Calculated properties

At the DFT-HSE06 level, a neutral O-site vacancy (site 1 of 2) in Sr₃MoO₆ (R-3) (pure-element reservoirs, 40-atom supercell) shows a ΔEf of 4.72 eV.